Computed values

P-6m2 MoP(10-10) on P-1 HfZrO4(001) [baddeleyite (001)] / r2SCAN+rVV10 / shortest nearest-neighbour distance across the interface: 1.63 angstrom / interface dipole: 0.52 eV
Cu2ZnGeSe4(001) (I-42m) with a Co2MnAl(100) (Fm-3m) overlayer / r2SCAN+rVV10 / shortest nearest-neighbour distance across the interface: 2.38 angstrom / interface dipole: -0.41 eV
Fm-3m Au(110) on P42/mnm Bi2MgO6(110) / r2SCAN+rVV10 / shortest nearest-neighbour distance across the interface: 2.12 angstrom / interface dipole: -1.81 eV
Li2Te(111) (Fm-3m) with a FeCo(110) (Pm-3m) overlayer / r2SCAN+rVV10 / shortest nearest-neighbour distance across the interface: 2.38 angstrom / interface dipole: 2.37 eV
Fm-3m TaN(100) on P-4m2 AlInAs2(100) [zincblende (110)] / r2SCAN+rVV10 / shortest nearest-neighbour distance across the interface: 1.92 angstrom / interface dipole: -1.91 eV
BaWO4(001) (I4_1/a) with a Ti3AlC(100) (Pm-3m) overlayer / r2SCAN+rVV10 / shortest nearest-neighbour distance across the interface: 1.87 angstrom / interface dipole: 1.77 eV
AlP(110) (F-43m) with a Cr(100) (Im-3m) overlayer / r2SCAN+rVV10 / shortest nearest-neighbour distance across the interface: 2.35 angstrom / interface dipole: -0.96 eV
ZrO2(100) (Pca2_1) with an YGa2(0001) (P6/mmm) overlayer / r2SCAN+rVV10 / shortest nearest-neighbour distance across the interface: 2.14 angstrom / interface dipole: -0.31 eV